Computed values

Q: What does r²SCAN give for LiMgGaAlPbBi [Pm]?
A: The E_f is -0.2 eV atom⁻¹.

Task: estimate the r²SCAN result for the hafnium niobium oxide HfNb2O5 [P-1].
Answer: magnetization M 0.0 μB/atom

Task: estimate the r²SCAN result for the uranium nitride U7N12 [R-3].
Answer: computed band gap 0.1 eV

Task: estimate the HSE result for the yttrium chromium sulfide Y2Cr3S12 [P-1].
Answer: computed Eg^dir 0.91 eV

Task: estimate the G0W0 from HSE06 result for TeO3 [Fd-3m].
Answer: lowest direct HSE06+G0W0 bandgap 3.87 eV and minimum direct gap minus fundamental gap (G0W0 on HSE06) 0.37 eV

Task: estimate the r2SCAN+U result for Cs4BiCu6SbF22 [Pm] (remark: the magnetic order is undecided).
Answer: FM stabilisation energy against the most favourable competing order -21 meV per magnetic atom

Q: What does r²SCAN give for La2MgIn intermetallic [Pm-3m]?
A: The calculated density is 5.52 g/cm^3, the decomposition energy (negative if stable) is 34 meV per atom, the E_coh is 3.38 eV atom⁻¹ and the DOS at the Fermi level is 1.15 per eV per atom.

Q: What does r2SCAN+U give for the copper iron scandium oxide Cu2FeSc3O7 [R3m]?
A: The E_f is -2.7 eV atom⁻¹.

Q: What does HSE give for C5H4 [P1]?
A: The computed band gap is 1.0 eV.

Q: What does PBEsol+DMFT at 600 K with a fixed double counting give for MgCo2Sn [Fm-3m] (double counting: fixed, bands: pbesol, kelvin: 600)?
A: The magnetic-ion character at the poorer band edge in DMFT, set to 0 if gapless or if a wide band determines the gap is 0.00 %.

Q: What does r²SCAN give for VMoC [Pca21]?
A: The calculated density is 7.60 g/cm^3, the decomposition energy (negative if stable) is 42 meV per atom, the E_coh is 6.36 eV atom⁻¹ and the DOS at the Fermi level is 0.60 per eV per atom.

Q: What does r2SCAN+rVV10 give for the yttrium iridium selenide Y2IrSe5 [Pbam]?
A: The mean atomic volume is 22 A^3/atom.